Computed values

crystal	case	theory	remark	result
bare W(110)	reaction SiH2I2 → SiH2I* + I* at a full inhibitor layer of aniline (bound by aniline → C6H6N* + ½ H2; 2.0 per nm²), 1.48 nm² cell, gas at 10 Pa	transition-state theory on r2SCAN+rVV10	not checked against measurements; an upper limit; with estimated vibrations	log10 of the net rate per site in s⁻¹ at 250 °C, for this reaction in the absence of competing ones 4.1; log10 of the net rate per site in s⁻¹ at 400 °C, for this reaction in the absence of competing ones 4.1; log10 of the net rate per site in s⁻¹ at 550 °C, for this reaction in the absence of competing ones 4.0
perovskite SrTiO3 with 4 Ba for Sr in 8 formula units	one quasi-random cell, (001) film clamped to the lattice of SrMoO3, space group Cc, pseudocubic axes a ≤ b	PBEsol	the same calculation in PBEsol on the r2SCAN+rVV10 structure missed its lab check; for one orientation of the dopants	optical dielectric constant along the a axis 6.04; electronic dielectric constant ε$_{∞}$ along b 6.04; ε$_{∞}$ (E ∥ c) 6.24